Computed values

Q: What does r2SCAN meta-GGA give for CrNi2Pd (P4/mmm)?
A: The elastic shear modulus is 87.5 GPa, the Young's modulus is 225 GPa, the Poisson's ratio (μ) is 0.29, the mass per unit volume is 9.24 g/cm3, the modulus of hydrostatic compression is 175 GPa and the universal elastic anisotropy index is 0.75.

Q: What does r2SCAN meta-GGA give for Li3Sc3SnGe2 (P-62m)?
A: The V_zz at the Li nucleus is -0.02 ×10²¹ V/m², the V_zz at the Sc nucleus is 3.01 ×10²¹ V/m², the quadrupole asymmetry parameter for scandium is 0.49, the Sc quadrupolar coupling constant C_Q (absolute value) is 16.0 MHz, the highest NQR transition frequency for Sc is 3.35 MHz and the V_zz at the Sn nucleus is -11.1 ×10²¹ V/m².

Task: estimate the r2SCAN+U result for Y2NiPtO6 (P21/c, no. 14).
Answer: effective mass of holes at 26° to the bc-plane normal 1.5 mₑ, hole effective mass along the b axis 1.8 mₑ and effective hole mass 7° away from the [10−1] direction 3.4 mₑ

Q: What does r2SCAN meta-GGA give for Ho6Zn23 (Fm-3m, no. 225)?
A: The average Bader volume of Ho is 18.4 Å³ and the average Bader volume of Zn is 16.3 Å³.

Q: What does r2SCAN meta-GGA give for Cu2SnSeS2 (Cmc21, no. 36)?
A: The V_zz at the Cu nucleus is 4.74 ×10²¹ V/m², the quadrupole asymmetry parameter for copper is 0.09, the Cu quadrupolar coupling constant C_Q (absolute value) is 25.2 MHz, the highest NQR transition frequency for Cu is 12.6 MHz, the V_zz at the Sn nucleus is -9.84 ×10²¹ V/m² and the quadrupole asymmetry parameter for tin is 0.71.

Task: estimate the r2SCAN meta-GGA result for LiNdP4O12 (C2/c, no. 15).
Answer: electron effective mass along an axis tilted 20 degrees from [101] 0.56 mₑ, electron effective mass along [010] 0.58 mₑ and electron effective mass along an axis tilted 14 degrees from [10−1] 0.61 mₑ

Q: What does r2SCAN shifted to the HSE06 gap give for LuCuO2 (P63/mmc)?
A: The photon energy at which the direct absorption coefficient reaches 1 μm⁻¹ is 4.26 eV, the calculated absorption onset relative to the band gap is 0.35 eV, the photon energy at which the direct absorption coefficient reaches 10 μm⁻¹ is 4.34 eV, the direct contribution to the absorption coefficient at 589 nm is 0.00 per μm and the ideal solar cell efficiency for a 0.5 μm thick absorber with direct absorption only is 0.0 %.

Task: estimate the r2SCAN+rVV10 result for Tl2InCl5 (C2/c).
Answer: formation energy -1.4 eV per atom

Task: estimate the r2SCAN meta-GGA result for Sr2Al2Si (C2/m, no. 12).
Answer: unscreened Drude plasma energy 2.56 eV, minimum unscreened ħω_p over polarizations 1.06 eV, lowest plasmon energy 11.88 eV, total solar absorptance of an opaque surface 53 %, visible transmittance T_vis at a film thickness of 10 nm 31 % and spectral width of the indefinite-permittivity range 0.31 eV

Q: What does r2SCAN meta-GGA give for EuPdPt (Imma, no. 74)?
A: The occupation n_5d per Pt atom is 9.0 and the Pt 5d-band center vs. E_F (occupied states) is -3.19 eV.

Task: estimate the r2SCAN meta-GGA result for Mg2Pt5Ge (Pbam, no. 55).
Answer: imaginary part of the dielectric constant due to interband transitions at 0.5 eV 29, imaginary part of the dielectric constant due to interband transitions at 0.75 eV 42, imaginary part of the dielectric constant due to interband transitions at 1 eV 44, imaginary part of the dielectric constant due to interband transitions at 1.25 eV 52, imaginary part of the dielectric constant due to interband transitions at 1.5 eV 49 and imaginary part of the dielectric constant due to interband transitions at 2 eV 35

Q: What does r2SCAN meta-GGA give for LaInIrO6 (P-31c, no. 163)?
A: The average volume per atom is 14 Å³/atom.

Task: estimate the r2SCAN meta-GGA result for PtCuAuIn (I-4m2).
Answer: mean Bader charge on platinum atoms -0.68 e, mean Bader charge on copper atoms 0.24 e, mean Bader charge on gold atoms -0.46 e and mean Bader charge on indium atoms 0.90 e

Task: estimate the r2SCAN meta-GGA result for Mg6ZnSn (P4/mmm, no. 123).
Answer: abs. cross section per particle volume (small sphere in water, 400–700 nm) 8.8 μm²/μm³ and abs. cross section per particle volume (small sphere in water, 700–1350 nm) 2.3 μm²/μm³

Task: estimate the r2SCAN meta-GGA result for Y2RuPd (P4/mmm, no. 123).
Answer: occupation n_4d per Y atom 2.0, Y 4d-band center vs. E_F (occupied states) -2.24 eV, occupation n_4d per Ru atom 7.5, Ru 4d-band center vs. E_F (occupied states) -1.80 eV, occupation n_4d per Pd atom 9.3 and Pd 4d-band center vs. E_F (occupied states) -3.36 eV

Task: estimate the r2SCAN meta-GGA result for Nb3V3Ir2 (Pmm2, no. 25).
Answer: abs. cross section per particle volume (small sphere in water, 400–700 nm) 9.9 μm²/μm³ and abs. cross section per particle volume (small sphere in water, 700–1350 nm) 2.8 μm²/μm³